Simulation summary

Within vdW-DF2, CF4 adsorbed on bare Cu(100) (coverage 0.99 per nm², intact) (remark: the same calculation in r2SCAN+rVV10 missed its lab check) is found to have an adsorption energy (negative if bound) of -0.16 eV.
Within r²SCAN+rVV10, GaMe3 adsorbed on Si(111), with one OH on each top Si atom (coverage 0.87 per nm², intact) (remark: not checked against measurements; an idealized termination) is found to have an adsorption energy (negative if bound) of -0.77 eV.
OH on unpassivated IrO2(110) (coverage 0.83 per nm², intact) was studied in r²SCAN+rVV10 (remark: this method missed its lab check; the program warned about an electronic state; the thin slab distorts), where its adsorption energy (negative if bound) equals -3.47 eV.
(EtCp)2Ru on the bare (110) face of Ta (coverage 0.81 per nm², intact) was studied in vdW-DF2 (remark: the same calculation in r2SCAN+rVV10 missed its lab check; partly dissociated, with a bond stretched by over 18%; at best metastable, as a reacted form is lower in r2SCAN+rVV10), where its adsorption energy (negative if bound) equals -2.73 eV.
chd adsorbed on Ru(0001) precovered with 1.3 hfac per nm² (1.59 nm² cell, chd: 1,3-cyclohexadiene, hfac: hexafluoroacetylacetonate) was studied in rev-vdW-DF2 (remark: this method missed its lab check on clean surfaces), where its adsorption energy (negative if bound) equals -2.75 eV.
CO2 adsorbed on bare InP(110) (coverage 0.68 per nm², intact) was studied in ωB97M-V//r²SCAN+rVV10 (remark: the same calculation in r2SCAN+rVV10 missed its lab check), where its adsorption energy (negative if bound) equals -0.42 eV.
Within r²SCAN+rVV10//rev-vdW-DF2, Cl atom adsorbed on the mixed Al/Rh-terminated RhAl(110) surface with 6.9 Cl/nm² preadsorbed (1.01 nm² cell) (remark: the same calculation in rev-vdW-DF2 missed its lab check on clean surfaces) is found to have an adsorption energy (negative if bound) of -3.11 eV and a change in adsorption energy from the clean surface (positive if weaker) of 0.58 eV.
Within r²SCAN+rVV10, pyridine adsorbed on GaN(0001), with three F for every four top Ga atoms (coverage 0.95 per nm², intact) (remark: not checked against measurements; the slab has an unscreened polarization field; a bond of the surface opens) is found to have an adsorption energy (negative if bound) of -2.14 eV.
adsorbed SiH4 on the mixed Ru/Si-terminated (110) surface of CsCl-type RuSi with a precoverage of 13.4 O atoms per nm² (0.97 nm² cell) was studied in rev-vdW-DF2 (remark: this method missed its lab check on clean surfaces; the surface itself rearranges; the layer rearranges into a lower form than its reference; it may split as it lands; may include a further rebuilding of the surface), where its adsorption energy (negative if bound) equals -0.24 eV.
Within r²SCAN+rVV10, HCOOH on hydroxylated β-Ga2O3(010) with 5.8 nm⁻² terminal and 5.8 nm⁻² bridging OH (coverage 0.73 per nm², intact) (remark: not checked against measurements; partly dissociated, with a bond stretched by over 18%; at best metastable, as a reacted form is lower in r2SCAN+rVV10) is found to have an adsorption energy (negative if bound) of -1.30 eV.
Cl2 adsorbed on hydroxylated m-HfO2(001), 7.6 bridging OH nm⁻² (coverage 0.95 per nm², intact) was studied in HSE06-D3//r²SCAN+rVV10 (remark: not checked against measurements), where its adsorption energy (negative if bound) equals -0.52 eV.
Si2Cl6 on iPr-dad-precovered Ni/Si-terminated NiSi(111) (0.6 iPr-dad/nm²) (1.54 nm² cell, iPr-dad: 1,4-diisopropyl-1,4-diazabutadiene) was studied in optB88-vdW//rev-vdW-DF2 (remark: the same calculation in rev-vdW-DF2 missed its lab check on clean surfaces), where its adsorption energy (negative if bound) equals -0.88 eV.